First-principles data

Fr2LiNbS4 [P-1] by r²SCAN+rVV10 => energy above hull 0.0 meV/atom, density 4.44 g/cm³, formation energy with spin-orbit coupling -1.444 eV/atom
BaLaZrN<sub>3</sub> [P2<sub>1</sub>/m] by r2SCAN => volume 17.7 Å³/atom
CuScGeSe<sub>3</sub> [Cmcm] by r2SCAN => mean Bader charge (Cu) 0.26 e, mean Bader charge (Sc) 1.76 e, mean Bader charge (Ge) 0.71 e, mean Bader charge (Se) -0.91 e
Pb<sub>3</sub>Ho<sub>2</sub>Sn<sub>3</sub>S<sub>12</sub> [Pmc2<sub>1</sub>] by r2SCAN => distance to the next valence band 0.00 eV
Sr18Co12O35 [P1] by r²SCAN+U => mean Bader charge (Sr) 1.59 e, mean Bader charge (Co) 1.51 e, mean Bader charge (O) -1.34 e
TaNbMnFe [F-43m] by r2SCAN => reflectance (450 nm) 58 %, reflectance (550 nm) 61 %, reflectance (633 nm) 59 %, reflectance (650 nm) 59 %
Ti<sub>2</sub>Co<sub>4</sub>Ga<sub>3</sub> [P-3m1] by r2SCAN => site moments (Ti) -0.12 μB
Rb<sub>2</sub>Cu(CO<sub>3</sub>)<sub>2</sub> [C2/m] by r2SCAN => energy above hull 9 meV/atom, cohesive energy 5.01 eV/atom, density 3.49 g/cm³